Calculated properties

formula	space group	case	functional	result
monoclinic Ag2CO3 (silver carbonate)	C2/c	-	DFT-PBE	lowest optical phonon frequency at Γ (imaginary shown as negative) -80.48 cm^-1; average electronic part of the relative permittivity 4.125; static refractive index n(0) averaged over directions 2.031
trigonal RbAu3Se2	P-3m1	+1.5% uniaxial strain along [0001]	DFT-PBE	lowest optical phonon frequency at Γ (imaginary shown as negative) 24.96 cm^-1; average electronic part of the relative permittivity 5.646; static refractive index n(0) averaged over directions 2.376
Mg2Co3Ni3C2	Pmmm	-	MACE-MPA-0 (machine-learned potential)	lowest optical phonon frequency at Γ (imaginary shown as negative) 88.75 cm^-1
trigonal WSSe	P-3m1	+3% biaxial strain in the (0001) plane, other dimensions held	PBE+D3(BJ)	lowest optical phonon frequency at Γ (imaginary shown as negative) 23.20 cm^-1
HfGeO4	P-4m2	on the lattice of HfTiO4	DFT-PBE	lowest optical phonon frequency at Γ (imaginary shown as negative) -114.9 cm^-1
monoclinic HfTiTe4	Pc	-	PET-MAD-S 1.6 (machine-learned potential)	lowest optical phonon frequency at Γ (imaginary shown as negative) 49.13 cm^-1
LiInO2	R-3m	-	MACE-MPA-0 (machine-learned potential)	lowest optical phonon frequency at Γ (imaginary shown as negative) 77.04 cm^-1
ZnTiCO	R3m	+0.5% biaxial strain in the (10-10) plane	DFT-PBE	lowest optical phonon frequency at Γ (imaginary shown as negative) 134.3 cm^-1